r2SCAN+U and HSE06 run on Al3CrO6 in Pc, monoclinic (remark: signs depend on the cell's orientation) finished: e11 = 0.38 C/m², e12 = 0.38 C/m², e13 = 0.02 C/m², e15 = 0.07 C/m², e24 = -0.05 C/m², e26 = 0.32 C/m²
r2SCAN+rVV10 run on Ag3CuIn4Te8 in P-4 finished: formation energy = -0.3 eV per atom
r2SCAN+rVV10 run on WMoSe4 in P-3m1 finished: axial strain εa (%) at a volume strain of 1% = 0.12, percent c-axis strain at 1% volumetric strain = 0.76
DFT-r2SCAN run on BaPtRhO6 in P312 (remark: without LO-TO splitting) finished: ω_max(Γ) = 647 cm⁻¹
HSE06 with spin–orbit coupling run on AgGaAl4S8 in P-42m, holes finished: Seebeck coefficient S at room temperature and doping concentration 1e+18 cm⁻³ = 650 μV K⁻¹, Seebeck coefficient S at room temperature and doping concentration 1e+19 cm⁻³ = 452 μV K⁻¹, Seebeck coefficient S at room temperature and doping concentration 1e+20 cm⁻³ = 254 μV K⁻¹, Seebeck coefficient S at room temperature and doping concentration 1e+21 cm⁻³ = 71 μV K⁻¹
r2SCAN+rVV10 run on Sc2S3-type Lu2Se3 finished: constant-volume specific heat capacity at 298 K = 0.205 J g⁻¹ K⁻¹
r2SCAN+rVV10 run on RhTeCl in C2/m, monoclinic, at 600 kelvin finished: lattice thermal conductivity along the a axis within a single 100 nm grain = 1.1 W/m·K, intragrain lattice thermal conductivity along b for a grain size of 100 nm = 6.0 W/m·K, lattice thermal conductivity along the c axis within a single 100 nm grain = 3.5 W/m·K
DFT-r2SCAN run on Al2(HPO3)3 in P63/m, hexagonal finished: single-axis rms displacement u_rms (Al, 0 K) = 0.047 angstrom, single-axis rms displacement u_rms (H, 0 K) = 0.128 angstrom, single-axis rms displacement u_rms (P, 0 K) = 0.042 angstrom, single-axis rms displacement u_rms (O, 0 K) = 0.059 angstrom